DFT results

Task: estimate the r2SCAN + T-matrix and Boltzmann transport result for Hf on Ga's site in zinc-blende GaP (space group F-43m) (charge +1, no free-carrier scattering, 1e20 defects/cm³) (remark: this method missed its lab check on dopants that give free carriers; the defect's scattering is probably a little low).
Answer: mean defect scattering rate of 0.5 THz phonons 0.048 ns⁻¹, mean defect scattering rate of 1 THz phonons 1.1 ns⁻¹, mean defect scattering rate of 1.5 THz phonons 12 ns⁻¹, mean defect scattering rate of 2 THz phonons 190 ns⁻¹ and mean defect scattering rate of 3 THz phonons 79 ns⁻¹

Q: What does transition-state theory on r2SCAN+rVV10 give for the reaction [C4H10O3P]H* + Hf(NEtMe)4 → [C4H10O3P]Hf(NEtMe)3* + HNEtMe (Hf(NEtMe)4 = tetrakis(ethylmethylamido)hafnium) at a full inhibitor layer of butylphosphonic acid (bound by BuPO3H2 → PC4H10O3* + ½ H2; 5.7 per nm²) on pristine Ru(0001) (1.57 nm² slab cell, gas phase at 10 Pa) (remark: not checked against measurements; a lower path may exist; from a constrained structure, not a true saddle; the final products' energy is unknown; the reference layer relaxed to a lower form; with estimated vibrations)?
A: The log10(r_net / s⁻¹) per site at 150 °C, competing reactions neglected is -79.2, the log10(r_net / s⁻¹) per site at 250 °C, competing reactions neglected is -65.4 and the log10(r_net / s⁻¹) per site at 350 °C, competing reactions neglected is -56.0.